ordered Hf$_{0.5}$Zr$_{0.5}$O$_{2}$ (space group #7), scandium–aluminum complex (ScHf–AlHf), polar orthorhombic phase, Hf and Zr in alternate (001) planes, charge -1, spin 1/2, about C1 symmetry, nucleus: O with 1 Sc at 2.04 Å, 1 Zr at 2.11 Å and 1 Hf at 2.16 Å, 2.81 Å from the atom with the most spin; DD-PBE0 on HSE06 geometries (remark: this charge is never the stable one); ¹⁷O hyperfine coupling (A$_{xx}$ + A$_{yy}$ + A$_{zz}$)/3 -7.57 MHz; anisotropic ¹⁷O hyperfine coupling constant b (A∥ = a + 2b) -6.39 MHz; ¹⁷O quadrupolar coupling constant C$_{Q}$ 1.43 MHz; site spin magnetisation (Voronoi-cell integration) 0.036 electrons
zincite (ZnO), silicon–copper complex (SiZn–CuZn), charge +2, spin 1/2, about C1 symmetry, nucleus: O with 4 Zn at 1.96 to 1.98 Å, 4.88 Å from the atom with the most spin; PBEsol on HSE06 geometries; ¹⁷O hyperfine coupling (A$_{xx}$ + A$_{yy}$ + A$_{zz}$)/3 -1.81 MHz; anisotropic ¹⁷O hyperfine coupling constant b (A∥ = a + 2b) -1.82 MHz; ¹⁷O quadrupolar coupling constant C$_{Q}$ -0.40 MHz; site spin magnetisation (Voronoi-cell integration) 0.011 electrons
o-HfO$_{2}$ (space group #29), nitrogen–aluminum complex (NO–AlHf), charge +3, spin 1/2, on the O site with 3 Hf at a mean 2.10 Å, about C1 symmetry, nucleus: O with 1 N at 1.32 Å and 2 Hf at 2.16 to 2.52 Å, 1.32 Å from the atom with the most spin; DD-PBE0 on HSE06 geometries (remark: the electron may be partly the host's own); ¹⁷O hyperfine coupling (A$_{xx}$ + A$_{yy}$ + A$_{zz}$)/3 -21.4 MHz; anisotropic ¹⁷O hyperfine coupling constant b (A∥ = a + 2b) -41.1 MHz; ¹⁷O quadrupolar coupling constant C$_{Q}$ -11.5 MHz; site spin magnetisation (Voronoi-cell integration) 0.227 electrons
alpha-Al$_{2}$O$_{3}$, magnesium–gallium complex (MgAl–GaAl), charge 0, spin 1/2, about C1 symmetry, nucleus: O with 3 Al at 1.87 to 2.01 Å and 1 Ga at 1.89 Å, 2.85 Å from the atom with the most spin; HSE06; ¹⁷O hyperfine coupling (A$_{xx}$ + A$_{yy}$ + A$_{zz}$)/3 -0.22 MHz; anisotropic ¹⁷O hyperfine coupling constant b (A∥ = a + 2b) -4.49 MHz; ¹⁷O quadrupolar coupling constant C$_{Q}$ -3.01 MHz; η$_{EFG}$ 0.87; site spin magnetisation (Voronoi-cell integration) 0.023 electrons; spin-up minus spin-down p occupation in the atom's PAW sphere 0.021 electrons
tetragonal TiSrO$_{3}$ (space group #140), substitutional tungsten on the titanium site (WTi), charge +1, spin 1/2, about C1 symmetry, nucleus: O with 1 Ti at 1.96 Å, 1 W at 1.97 Å and 2 Sr at 2.72 to 2.81 Å, 1.97 Å from the atom with the most spin; PBEsol on HSE06 geometries (remark: some of the distortion may be the host's own); ¹⁷O hyperfine coupling (A$_{xx}$ + A$_{yy}$ + A$_{zz}$)/3 2.70 MHz; anisotropic ¹⁷O hyperfine coupling constant b (A∥ = a + 2b) -0.99 MHz; ¹⁷O quadrupolar coupling constant C$_{Q}$ -1.09 MHz; site spin magnetisation (Voronoi-cell integration) 0.016 electrons
monoclinic ZrO2 (space group P21/c), La on Zr's site next to Y on Zr's site, charge -1, spin 1/2, about C1 symmetry, nucleus: O with 1 O at 2.14 Å, 3 Zr at 2.21 to 2.25 Å and 1 Y at 2.48 Å, 2.14 Å from the atom with the most spin; r2SCAN on HSE06 geometries (remark: this charge is never the stable one; in a test radical the isotropic part was over 25% off the all-electron value); ¹⁷O hyperfine coupling (A$_{xx}$ + A$_{yy}$ + A$_{zz}$)/3 -83.5 MHz; anisotropic ¹⁷O hyperfine coupling constant b (A∥ = a + 2b) -62.4 MHz
tetragonal HfSiO$_{4}$ (space group #141), hydrogen–yttrium complex (H$_\text{i}$–Y$_\text{Hf}$), charge +1, spin 1/2, about C1 symmetry, nucleus: O with 1 Si at 1.68 Å, 1 Hf at 2.18 Å and 1 Y at 2.63 Å, with the most spin; DD-PBE0 on HSE06 geometries; ¹⁷O hyperfine coupling (A$_{xx}$ + A$_{yy}$ + A$_{zz}$)/3 -55.4 MHz; anisotropic ¹⁷O hyperfine coupling constant b (A∥ = a + 2b) -95.6 MHz; ¹⁷O quadrupolar coupling constant C$_{Q}$ -10.3 MHz; site spin magnetisation (Voronoi-cell integration) 0.604 electrons
alpha-quartz SiO2 (space group P3221), Zr on Si's site next to Zr on Si's site, charge -1, spin 1/2, about C1 symmetry, nucleus: O with 1 Si at 1.59 Å and 1 Zr at 1.97 Å, 1.97 Å from the atom with the most spin; HSE06 (remark: a lower, rearranged state exists); ¹⁷O hyperfine coupling (A$_{xx}$ + A$_{yy}$ + A$_{zz}$)/3 -11.8 MHz; anisotropic ¹⁷O hyperfine coupling constant b (A∥ = a + 2b) -2.23 MHz; ¹⁷O quadrupolar coupling constant C$_{Q}$ -2.69 MHz; η$_{EFG}$ 0.29; site spin magnetisation (Voronoi-cell integration) 0.020 electrons; s-orbital spin population in the atom's PAW sphere 0.001 electrons
β-Ga$_{2}$O$_{3}$ (space group #12), lithium–beryllium complex (LiGa–BeGa), charge 0, spin 1/2, on the Ga site with 4 O at a mean 1.84 Å and the Ga site with 4 O at a mean 1.84 Å, about C1 symmetry, nucleus: O with 1 Be at 1.65 Å and 2 Ga at 1.86 to 2.06 Å, 2.32 Å from the atom with the most spin; PBEsol on HSE06 geometries; ¹⁷O hyperfine coupling (A$_{xx}$ + A$_{yy}$ + A$_{zz}$)/3 -46.1 MHz; anisotropic ¹⁷O hyperfine coupling constant b (A∥ = a + 2b) -54.3 MHz; ¹⁷O quadrupolar coupling constant C$_{Q}$ 1.69 MHz; site spin magnetisation (Voronoi-cell integration) 0.339 electrons
rutile (TiO$_{2}$), substitutional ruthenium on the titanium site (RuTi), charge +1, spin 3/2, about D2h symmetry, nucleus: O with 1 Ru at 1.96 Å and 2 Ti at 1.99 Å, 1.96 Å from the atom with the most spin, mean of 2 alike; HSE06; ¹⁷O hyperfine coupling (A$_{xx}$ + A$_{yy}$ + A$_{zz}$)/3 -0.46 MHz; anisotropic ¹⁷O hyperfine coupling constant b (A∥ = a + 2b) 2.76 MHz; ¹⁷O quadrupolar coupling constant C$_{Q}$ -4.43 MHz; η$_{EFG}$ 0.46; site spin magnetisation (Voronoi-cell integration) 0.083 electrons; spin-up minus spin-down p occupation in the atom's PAW sphere 0.056 electrons
hexagonal La$_{2}$O$_{3}$ (space group #164), strontium–hafnium complex (SrLa–HfLa), charge +1, spin 1/2, about C1 symmetry, nucleus: O with 1 O at 2.42 Å and 5 La at 2.66 to 2.81 Å, with the most spin; DD-PBE0 on HSE06 geometries (remark: a lower, rearranged state exists); ¹⁷O hyperfine coupling (A$_{xx}$ + A$_{yy}$ + A$_{zz}$)/3 -55.7 MHz; anisotropic ¹⁷O hyperfine coupling constant b (A∥ = a + 2b) -110 MHz; ¹⁷O quadrupolar coupling constant C$_{Q}$ -12.8 MHz; site spin magnetisation (Voronoi-cell integration) 0.735 electrons
cubic Y$_{2}$O$_{3}$ (space group #206), substitutional bismuth on the yttrium site (BiY), charge -1, spin 1/2, on the Y site with 6 O at a mean 2.28 Å, about C3 symmetry, nucleus: O with 3 Y at 2.19 to 2.28 Å, 2.61 Å from the atom with the most spin, mean of 3 alike; HSE06 (remark: this charge is never the stable one); ¹⁷O hyperfine coupling (A$_{xx}$ + A$_{yy}$ + A$_{zz}$)/3 -31.2 MHz; anisotropic ¹⁷O hyperfine coupling constant b (A∥ = a + 2b) -5.43 MHz; ¹⁷O quadrupolar coupling constant C$_{Q}$ -1.85 MHz; η$_{EFG}$ 0.22; site spin magnetisation (Voronoi-cell integration) 0.049 electrons; s-orbital spin population in the atom's PAW sphere 0.004 electrons